Simulation summary

When an individual Si atom on an uncovered TiC(100) substrate is calculated with r²SCAN+rVV10, the distance to the nearest C atom (at the easiest hop's saddle) is 1.89 Å, the height above the clean surface's outermost atom (at the easiest hop's saddle) is 1.74 Å, the Bader charge (at the easiest hop's saddle) is 0.63 e and the magnitude of its Hirshfeld spin moment (at the easiest hop's saddle) is 0.18 μB.